Task: estimate the r2SCAN molecular dynamics result for the recoil ejection of H from the surface of α-cristobalite SiO2 (101) face, 4.9 single silanols per square nanometre, after adding 3.7 HCl units per square nanometre (kick along the outward normal to the H atom and not to its ligands, which has 1 H-Cl bond to the surface or its ligands and lies 0.40 Å below the highest atom, 1.63 nm² cell at 0 K) (remark: not checked against measurements; from the kinematics of one elastic head-on hit from behind, so not a sputtering threshold).
Answer: lowest helium ion kinetic energy that can impart the threshold recoil 9.27 eV, lowest neon ion kinetic energy that can impart the threshold recoil 32.9 eV, lowest argon ion kinetic energy that can impart the threshold recoil 62.1 eV, lowest krypton ion kinetic energy that can impart the threshold recoil 127 eV, lowest xenon ion kinetic energy that can impart the threshold recoil 197 eV and knock-on threshold (incident electron energy) 2.73 keV

Task: estimate the r2SCAN molecular dynamics result for the recoil ejection of Hf from the surface of chlorine-modified monoclinic HfO2(-111) (formerly bare, O substituted by 2 Cl, 3.1 per nm²) (outward kick perpendicular to the surface on the Hf atom (4 Hf-O plus 2 Hf-Cl surface bonds, 2.33 Å below the top atom), 1.31 nm² supercell at 0 K) (remark: not checked against measurements; may be off, as the trajectory didn't conserve energy well; it probably has to squeeze past another atom; from the kinematics of one elastic head-on hit from behind, so not a sputtering threshold).
Answer: lowest helium ion kinetic energy that can impart the threshold recoil 252 eV, lowest neon ion kinetic energy that can impart the threshold recoil 59.2 eV, lowest argon ion kinetic energy that can impart the threshold recoil 36.2 eV, lowest krypton ion kinetic energy that can impart the threshold recoil 24.8 eV, lowest xenon ion kinetic energy that can impart the threshold recoil 22.1 eV and knock-on threshold (incident electron energy) 923 keV

Task: estimate the r2SCAN molecular dynamics result for the recoil ejection of Si from the surface of Si(100)-(2×1):Br with one Br per dimer Si atom (outward kick perpendicular to the surface on the Si atom (4 Si-Si surface bonds, 3.31 Å below the top atom), 1.18 nm² supercell at 0 K) (remark: this method missed its lab check on differences between elements' cohesive energies; it probably has to squeeze past another atom; a weaker kick sends it skimming sideways, and might free it in the end; from the kinematics of one elastic head-on hit from behind, so not a sputtering threshold).
Answer: lowest helium ion kinetic energy that can impart the threshold recoil 39.1 eV, lowest neon ion kinetic energy that can impart the threshold recoil 17.5 eV, lowest argon ion kinetic energy that can impart the threshold recoil 17.6 eV, lowest krypton ion kinetic energy that can impart the threshold recoil 22.7 eV, lowest xenon ion kinetic energy that can impart the threshold recoil 29.4 eV and knock-on threshold (incident electron energy) 185 keV

Task: estimate the r2SCAN molecular dynamics result for the recoil ejection of Cl from the surface of rearranged form of bare β-Ga2O3(010), then modified (O replaced by 2 Cl: 0.7 per nm²) (chlorine at the very top of the slab, attached through 2 Cl–Ga bonds, recoiling perpendicularly outward, 0 K, 1.37 nm² cell) (remark: not checked against measurements; from the kinematics of one elastic head-on hit from behind, so not a sputtering threshold).
Answer: lowest helium ion kinetic energy that can impart the threshold recoil 15.6 eV, lowest neon ion kinetic energy that can impart the threshold recoil 6.17 eV, lowest argon ion kinetic energy that can impart the threshold recoil 5.72 eV, lowest krypton ion kinetic energy that can impart the threshold recoil 6.83 eV, lowest xenon ion kinetic energy that can impart the threshold recoil 8.52 eV and knock-on threshold (incident electron energy) 85.1 keV

Task: estimate the r2SCAN molecular dynamics result for the recoil ejection of H from the surface of Si0.5Ge0.5(100)-2×1 passivated with one hydrogen atom per dimer atom (kick 50° from the outward normal at a random open azimuth to the outermost H, which has 1 H-Ge bond to the surface, 1.22 nm² cell at 0 K) (remark: not checked against measurements; a weaker kick sends it skimming sideways, and might free it in the end; from the kinematics of one elastic head-on hit from behind, so not a sputtering threshold).
Answer: lowest helium ion kinetic energy that can impart the threshold recoil 6.13 eV, lowest neon ion kinetic energy that can impart the threshold recoil 21.7 eV, lowest argon ion kinetic energy that can impart the threshold recoil 41.0 eV, lowest krypton ion kinetic energy that can impart the threshold recoil 83.9 eV, lowest xenon ion kinetic energy that can impart the threshold recoil 130 eV and knock-on threshold (incident electron energy) 1.81 keV

Q: What does r2SCAN molecular dynamics give for the recoil ejection of O from the surface of chlorinated rutile TiO2(110), with 2.6 terminal Cl and 2.6 bridging Cl per nm² (T = 0 K, cell area A = 1.15 nm², outward recoil ⊥ surface, O bound to 2 substrate Ti atoms, height −1.26 Å relative to the topmost atom) (remark: not checked against measurements; from the kinematics of one elastic head-on hit from behind, so not a sputtering threshold)?
A: The lowest helium ion kinetic energy that can impart the threshold recoil is 12.9 eV, the lowest neon ion kinetic energy that can impart the threshold recoil is 8.40 eV, the lowest argon ion kinetic energy that can impart the threshold recoil is 10.1 eV, the lowest krypton ion kinetic energy that can impart the threshold recoil is 15.4 eV, the lowest xenon ion kinetic energy that can impart the threshold recoil is 21.4 eV and the knock-on threshold (incident electron energy) is 57.2 keV.

Task: estimate the r2SCAN molecular dynamics result for the recoil ejection of Ti from the surface of O-substituted TiN(100) (2.8 O per nm² on N sites), initially bare (outward kick perpendicular to the surface on the Ti atom (3 Ti-N plus 2 Ti-O surface bonds, 0.22 Å below the top atom), 0.71 nm² supercell at 0 K) (remark: not checked against measurements; the free atom's calculated spin isn't the real one's; from the kinematics of one elastic head-on hit from behind, so not a sputtering threshold).
Answer: lowest helium ion kinetic energy that can impart the threshold recoil 28.1 eV, lowest neon ion kinetic energy that can impart the threshold recoil 9.60 eV, lowest argon ion kinetic energy that can impart the threshold recoil 8.08 eV, lowest krypton ion kinetic energy that can impart the threshold recoil 8.65 eV, lowest xenon ion kinetic energy that can impart the threshold recoil 10.2 eV and knock-on threshold (incident electron energy) 152 keV

Q: What does r2SCAN molecular dynamics give for the recoil ejection of Br from the surface of hydroxylated α-Al2O3(0001), with 15.3 bridging OH per nm², then modified (OH replaced by Br: 0.7 per nm²) (kick along the outward normal to the Br atom, which has 1 Br-Al bond to the surface and is outermost, 1.37 nm² cell at 0 K) (remark: not checked against measurements; it probably comes clear as an ion, and the cost of making it neutral is counted; from the kinematics of one elastic head-on hit from behind, so not a sputtering threshold)?
A: The lowest helium ion kinetic energy that can impart the threshold recoil is 30.1 eV, the lowest neon ion kinetic energy that can impart the threshold recoil is 8.50 eV, the lowest argon ion kinetic energy that can impart the threshold recoil is 6.16 eV, the lowest krypton ion kinetic energy that can impart the threshold recoil is 5.48 eV, the lowest xenon ion kinetic energy that can impart the threshold recoil is 5.82 eV and the knock-on threshold (incident electron energy) is 171 keV.